DFT results

- NaHf2ZrO6 (space group Cm): DFT (PBEsol) (remark: doubtful: the cell and its end members may not have kept one structure) ΔH_mix relative to NaZr3O6 (Cm) and NaHf3O6 (Cm) -9.448 meV per atom